First-principles data

LDA run on RuPt2NiSi2 in R-3m, at 10 GPa finished: D_calc = 13.31 g/cm3, mean distance to the closest neighbouring atom = 2.437 Å, smallest first-neighbour distance of nickel = 2.328 Å, distance from nickel to the furthest atom in its first coordination sphere = 2.328 Å, volumetric strain = -11.82 %
PET-OMAD-S (machine-learned potential) run on TaO2F in P4/mmm, +0.75% uniaxial strain along [110] finished: elastic strain energy = 0.525 meV/atom, stress along the uniaxial loading direction (positive for tension) = 1.492 GPa